Simulation summary

LaRu2P2 (I4/mmm), (101) surface, 7.5 Å film
functional: vdW-DF-cx
work function: 4.5 eV

Hf4TiN5 (I4/m), (110) surface, 10.0 Å film
functional: r2SCAN
work function: 2.7 eV

(11-20) W$_{2}$NbZrN$_{4}$ surface (P-6m2), d$_{slab}$ = 7.3 Å
functional: r2SCAN
work function: 4.0 eV

(101) IrZr$_{3}$ surface (I-42m), d$_{slab}$ = 12.5 Å
functional: HSE06
work function: 3.8 eV

BiInS, point defect $\mathrm{I_{S}}$ in a sheet, substituted fraction x = 1/12
functional: PBEsol
work function: 3.4 eV

IrRhNi2Al4 (R-3m), (11-20) surface, 6.2 Å film
functional: vdW-DF2
work function: 5.0 eV

(101) CoNb$_{2}$ surface (I4/mcm), d$_{slab}$ = 9.6 Å
functional: r²SCAN+rVV10
work function: 4.2 eV

VPt3 (Pm-3m), (311) surface, 3.5 Å film
functional: PBEsol
work function: 5.1 eV

(010) Au$_{3}$Pd$_{4}$ surface (Immm), d$_{slab}$ = 7.9 Å
functional: HISS
work function: 5.3 eV

(110) PdCo$_{2}$Sc$_{3}$ surface (P4/mmm), d$_{slab}$ = 8.9 Å
functional: BEEF-vdW
remark: doubtful
work function: 4.0 eV

(110) AlPdIrZr surface (F-43m), d$_{slab}$ = 4.5 Å
functional: LDA
remark: doubtful
work function: 4.2 eV

Y3Si, (010) film, about 14 Å thick
functional: PBEsol
work function: 3.0 eV